{"formula": "amorphous InGaZnO₄ (a-InGaZnO₄)", "case": "O atom (neighbours Ga at 1.89 Å (which has 4 O), Zn at 1.96 Å (5 O), In at 2.14 Å (4 O), Zn at 2.16 Å (5 O); 2.71 Å from the defect) at interstitial H (charge -1; as H on metal; nearest metals Zn at 1.8 Å, In at 2.0 Å, Ga at 2.8 Å, Ga at 3.1 Å and In at 3.2 Å)", "xc": "r²SCAN", "remark": "not checked against measurements; a learned potential made the glass; usually not the lowest form at this charge; without the cell's charged background, about 0.2 eV higher per unit of positive charge; with the core hole its sign may differ", "initial-state O 1s core-level shift (CLS) from the mean O binding energy in the defect-free film [eV]": 0.12, "initial-state O 1s core-level binding energy shift relative to the same atom in the defect-free structure [eV]": 0.70}